DFT results

## fluorine loss from adsorbed SiF$_{3}$CH$_{3}$ (SiF$_{3}$CH$_{3}$* → SiF$_{2}$CH$_{3}$* + F*) on the Mo/Si-terminated (110) slab of tetragonal MoSi$_{2}$
RPBE//rev-vdW-DF2 results
remark: DFT didn't follow the whole path
E$_{a}$,app (from the gas-phase reactant): 1.11 eV